At the rev-vdW-DF2//r2SCAN+rVV10 level, the reaction SiH3Cl(g) → SiH3* + Cl* (dissociative adsorption) at two neighbouring top atoms (bare Si and bare Si) on otherwise H-terminated 4H-SiC(0001) (0.98 nm² slab cell) (remark: not checked against measurements; its electronic state is in doubt) shows an adsorption energy before reaction (negative if bound) of -0.28 eV and a reaction energy (from the separated reactants to the product) of -3.19 eV.

According to RPBE//r2SCAN+rVV10, the reaction O-H* + ZrCl4 → O-ZrCl3* + HCl (first ligand exchange) on amorphous HfO2 with a surface OH concentration of 6.7 per nm² (1.19 nm² slab cell) (remark: not checked against measurements; one patch of a glass that a learned potential made) has an adsorption energy before reaction (negative if bound) of -0.86 eV, a reaction energy (from the separated reactants to the separated products) of -0.33 eV, a reaction energy (from the separated reactants to the separated products, at the best site found) of -0.31 eV, a reaction energy (from the separated reactants to the adsorbed products, before desorption) of -0.03 eV and a desorption energy of the gaseous product of -0.30 eV.

According to r2SCAN+rVV10, the reaction O-H* + TaCl5 → O-TaCl4* + HCl (first ligand exchange) on amorphous Ta2O5 with a surface OH concentration of 4.7 per nm² (1.27 nm² slab cell) (remark: not checked against measurements; one patch of a glass that a learned potential made; other bonds change too) has an adsorption energy before reaction (negative if bound) of -2.54 eV, a reaction energy (from the separated reactants to the separated products) of -1.46 eV, a reaction energy (from the separated reactants to the adsorbed products, before desorption) of -1.98 eV and a desorption energy of the gaseous product of 0.52 eV.

At the r2SCAN+rVV10 level, the etch step (*O)Si(CH3)3 + H2O(g) → (*O)Si(CH3)2(OH) + CH4(g) (H2O replacing CH3) on silylated alpha-cristobalite SiO2 (101) surface, 2.4 O-SiMe3 and 2.4 OH per square nanometer (lateral cell area of 1.63 nm²) (remark: not checked against measurements) shows an adsorption energy before reaction (negative if bound) of -0.81 eV, a reaction energy (from the separated reactants to the separated products) of -1.64 eV and a reaction energy (from the separated reactants to the adsorbed products, before desorption) of -1.58 eV.